{"compound": "In4PBiSb2", "space_group": "R3m", "method": "PET-OMAD-S (machine-learned potential)", "bulk modulus [GPa]": 42}
{"compound": "AlCuIr2", "space_group": "P4mm", "method": "HSE06 hybrid DFT", "remark": "doubtful: it includes the strain energy of another functional's geometry", "formation energy [eV/atom]": -0.25}
{"compound": "ordered Tl2Sb0.5As0.5Bi", "space_group": "I-4", "method": "N12", "volume [Å³/atom]": 37.8}
{"compound": "NiWTi2", "space_group": "P4/mmm", "method": "DFT (PBEsol)", "theoretical band gap [eV]": 0.00}
{"compound": "BeSe", "space_group": "P42/mnm", "system": "ε_[001] = -1%, uniaxial", "method": "r2SCAN meta-GGA", "lowest optical phonon at the zone centre (negative if imaginary) [cm⁻¹]": 41.65, "mean lattice thermal conductivity at 300 K [W/(m K)]": 39.93, "lattice thermal conductivity across the c axis at 300 K [W/(m K)]": 32.10, "lattice thermal conductivity along the c axis at 300 K [W/(m K)]": 55.58, "mean lattice thermal conductivity at 300 K with a single isotope of each element [W/(m K)]": 51.34}
{"compound": "Ag2SrSiSe4", "space_group": "I-42m", "method": "r2SCAN meta-GGA", "formation energy [eV/atom]": -0.87}
{"compound": "VHf3C4", "space_group": "Pm-3m", "method": "DFT-LDA", "formation energy [eV/atom]": -0.76}
{"compound": "Cu4AgHf", "space_group": "F-43m", "method": "MACE-MPA-0 (machine-learned potential)", "bulk modulus [GPa]": 132}